{"compound": "orthorhombic Co5Ge3 (cobalt germanide)", "space_group": "#65", "method": "r²SCAN", "DOS near E_F (about ±0.2 eV) [states/eV per atom]": 0.627, "spin polarisation of the electronic states near the Fermi level [%]": -15.80, "maximum spin magnetic moment on a single atom [μ_B]": 1.344}
{"compound": "hexagonal intermetallic IrCu15", "space_group": "#187", "method": "LDA", "remark": "doubtful: it includes the strain energy of another functional's geometry", "enthalpy of formation [eV per atom]": 0.05}
{"compound": "cubic ordered SnAs0.75P0.25", "space_group": "#221", "method": "rev-vdW-DF2", "remark": "doubtful", "DOS near E_F (about ±0.2 eV) [states/eV per atom]": 0.294}
{"compound": "monoclinic Al4NP2As", "space_group": "#6", "method": "r²SCAN", "enthalpy of formation [eV per atom]": -0.74}
{"compound": "chalcopyrite ZnGeAs2", "space_group": "I-42d", "system": "at 1 GPa", "method": "vdW-DF-C09", "remark": "doubtful: the gap is so narrow that the bands may be crossed or inverted", "theoretical band-gap energy [eV]": 0.03, "measured": "ZnGeAs2 (chalcopyrite, I-42d) at ambient pressure: band gap 1.15 eV (at Γ)"}
{"compound": "Zr2AuNiCu2In2", "space_group": "P-4m2", "method": "r²SCAN", "elastic tensor component C33 [GPa]": 169.7, "elastic tensor component C44 [GPa]": 77.97, "VRH Poisson's ratio": 0.337, "polycrystalline longitudinal elastic wave velocity v_l [km s⁻¹]": 4.584, "v_t (polycrystal) [km s⁻¹]": 2.273, "Θ_D (elastic) [K]": 296.1}
{"compound": "rhombohedral KIrSe2 (potassium iridium selenide)", "space_group": "#166", "method": "evGW@r2SCAN", "theoretical band-gap energy [eV]": 1.90}
{"compound": "tetragonal intermetallic Mg2Cu", "space_group": "#123", "method": "WC", "DOS near E_F (about ±0.2 eV) [states/eV per atom]": 0.386, "mean carrier speed at the Fermi energy [10⁵ m/s]": 9.243, "relative energy E_rel (reference: P-3m1 structure) [meV atom⁻¹]": -89.53}